{"compound": "tetragonal SrAgSCl", "space_group": "P4/nmm, no. 129", "system": "-1.2% uniaxial strain parallel to [001]", "method": "r2SCAN", "energy relative to the unstrained cell [meV/atom]": 0.408, "uniaxial stress, positive in tension [GPa]": -0.465}